compound  case  functional  remark  log10 of the net turnover frequency in s⁻¹ at 250 °C, neglecting competing reactions  log10 of the net turnover frequency in s⁻¹ at 400 °C, neglecting competing reactions  log10 of the net turnover frequency in s⁻¹ at 550 °C, neglecting competing reactions
a-SiO2 with a surface OH coverage of 4.1 per nm²  reaction [C4H7O2]* + MoO2Cl2 → Cl* + [C4H7O2]MoO2Cl at a full inhibitor layer of butanoic acid (bound by nPrCOOH + OH* → C4H7O2* + H2O; 3.4 per nm²), 1.45 nm² cell, gas at 10 Pa  transition-state theory on r2SCAN+rVV10  not checked against measurements; one patch of a glass that a learned potential made; the slab has a lower form; with estimated vibrations  -11.7  -9.3  -7.7